Computed values

Calculations on an In atom (bonded to 5 O at 2.04 to 2.28 Å) in a-InGaZnO4 (cooling rate 3 K/ps) (non-defective cell, melt-quench realization 5) with HSE06 on r²SCAN geometries (remark: such values missed their lab check, which had only other elements; a learned potential made the glass) yield a ¹¹⁵In nuclear quadrupole coupling constant (C_Q) of -238 MHz.